Crystal & Symmetry & System & Theory & Result \\
\hline
triclinic Po3 Ra2 & P-1 & - & r2SCAN+rVV10 shifted to the HSE06 gap & linear absorption coefficient (direct transitions, 589 nm) 40 per μm \\
BaLa2Rh & R3m & - & DFT (r2SCAN) & Ba 5d projected DOS at the Fermi level (states/eV per Ba atom) 0.88; La 5d projected DOS at the Fermi level (states/eV per La atom) 0.72; La 4f projected DOS at the Fermi level (states/eV per La atom) 0.063; Rh 4d projected DOS at the Fermi level (states/eV per Rh atom) 0.071 \\
orthorhombic Ir1 P1 S1 & Pca2$_{1}$ & 193Ir Mössbauer spectrum & DFT (r2SCAN) & QS(Ir) -0.61 mm/s; electric field gradient V$_{zz}$ at Ir -3.78 ×10²¹ V/m²; asymmetry parameter of the electric field gradient at Ir 0.53 \\
monoclinic LaTaO4 & P21/c & Co on Ta's site & r2SCAN with HSE06 band edges & E(−/2−) - E$_{VBM}$ 2.12 eV; E$_{CBM}$ - E(−/2−) 2.90 eV; E(2−/3−) - E$_{VBM}$ 2.89 eV; E$_{CBM}$ - E(2−/3−) 2.14 eV; E(3−/4−) - E$_{VBM}$ 4.90 eV; E$_{CBM}$ - E(3−/4−) 0.13 eV \\